Calculated properties

We ran ωB97M-V/SMD//B3LYP-D4 with 12 explicit outer waters on the aqueous half-reaction [Co(C4H4O6)(H2O)4]⁺ + e⁻ ⇌ [Co(C4H4O6)(H2O)3] + H2O (ligand, in any protonation state: L-tartrate) (remark: the method's mean absolute error on like measurements is 0.19 V) and found that its standard-state reduction potential referenced to SHE is 1.51 V. We ran r²SCAN+rVV10 on Ru_2 adsorbed on the (2×1) O/Mo(110) surface with 0.50 ML O in triply coordinated sites (most stable isomer identified, with any surface reaction) (remark: may include a change of the surface itself; it reacts with the surface, and a lower structure may well be missing) and found that its shortest intracluster Ru–Ru distance is 2.87 Å, its d_min to surface Mo is 2.32 Å, its cluster net charge from Bader analysis is -0.77 e, its net spin magnetisation of the cluster by Hirshfeld partitioning is 0.0 μ_B and its cluster adhesion energy referenced to the unrelaxed gas-phase cluster in its supported shape (positive means bound) is 9.11 eV. We ran rev-vdW-DF2 on H2* + Cl* → HCl* + H* on Ru(0001) predosed to 6.9 Cl per nm² (1.02 nm² of surface per periodic cell) (remark: this method missed its lab check on clean surfaces' barriers; it binds differently on the clean surface; the clean surface's value is doubtful) and found that its coverage-induced shift of the transition-state energy from its clean-surface value, both relative to the gas phase is 1.14 eV. We ran r²SCAN-D4//ωB97X-D3(BJ) on an intermediate of the gas-phase protolysis Ru(EtCp)(dmpd) + HI → Ru(EtCp)I + Hdmpd (singlet, whose only reacting bonds are the old Ru-C and the new H-C; Hdmpd: 2,4-dimethyl-1,3-pentadiene, dmpd: 2,4-dimethylpentadienyl) (remark: not checked against measurements) and found that its relative enthalpy ΔH at 298 K (isolated reactants taken as zero) is -13.5 kJ/mol. We ran r²SCAN molecular dynamics on one impact of a neutral 25 eV He atom on clean (100) surface of tungsten (incident along the normal, on a line that passes 0.19 Å from W 1.5 Å below the top and 0.21 Å from W 4.7 Å below the top, slab at 0 K, depths below the host's highest atom, negative above it) (remark: one trajectory, not a mean) and found that its projectile kinetic energy at 0.4 fs is 24.89 eV, its projectile kinetic energy at 2.3 fs is 24.64 eV, its projectile kinetic energy at 4.1 fs is 24.03 eV, its projectile kinetic energy at 6.1 fs is 22.76 eV, its projectile kinetic energy at 8.1 fs is 20.90 eV and its projectile kinetic energy at 10.3 fs is 9.60 eV. We ran DD-PBE0 on HSE06 geometries on Al on Si's site next to As on Si's site in alpha-quartz SiO2 in P3221 (charge +1, spin 1/2, about C1 symmetry, nucleus: O with 1 Si at 1.68 Å and 1 Al at 1.81 Å, with the most spin) (remark: HSE06, which gave the structure, may spread the hole too far) and found that its isotropic part of the ¹⁷O hyperfine tensor is -61.6 MHz, its uniaxial hyperfine constant b of the oxygen-17 nucleus (A∥ = a + 2b) is -131 MHz, its electric quadrupole interaction constant eQV_zz/h of O-17 is -14.6 MHz and its spin density integrated over the atom's Voronoi cell is 0.864 electrons. When a substitutional Ti dopant in Ge (germanium) (spin state with total moment 1 μB for defect charge -1 and 2 μB for defect charge -2, metastable form of the defect at charge -1) is calculated with HISS (remark: it has rearranged away from the named sites; a lower state was found; this level is far from its measurements; such values missed their lab check), the energy released on relaxing charge state -1 from the equilibrium geometry of charge state -2 to its own is 0.07 eV, the Huang–Rhys S of the final charge state -1 after a vertical transition at the geometry of charge state -2 is 5.0, the effective harmonic phonon energy of the q = -1 potential energy curve in the -1/-2 configuration coordinate diagram is 14 meV, the energy released on relaxing charge state -2 from the equilibrium geometry of charge state -1 to its own is 0.07 eV, the Huang–Rhys S of the final charge state -2 after a vertical transition at the geometry of charge state -1 is 5.1 and the effective harmonic phonon energy of the q = -2 potential energy curve in the -1/-2 configuration coordinate diagram is 14 meV. When an O atom (neighbours Ga at 1.89 Å (which has 4 O), Zn at 1.90 Å (3 O), Ga at 1.93 Å (4 O); 2.42 Å from the defect) at an O vacancy (charge +1; the missing O was bonded to 1 In, 2 Ga and 1 Zn; nearest metals Ga at 1.8 Å, Ga at 1.9 Å, In at 2.2 Å, Zn at 2.2 Å and In at 3.7 Å) in amorphous oxide with a metal composition of In:Ga:Zn = 2:1:1 is calculated with HSE06 on r²SCAN geometries (remark: not checked against measurements; a learned potential made the glass; this form is never the stable one in HSE06), the ¹⁷O isotropic hyperfine coupling constant is -61.4 MHz, the ¹⁷O HFC tensor principal value of least magnitude is -53.0 MHz, the ¹⁷O hyperfine principal value (intermediate in magnitude) is -53.2 MHz and the largest-magnitude principal component of the oxygen-17 hyperfine interaction is -77.9 MHz.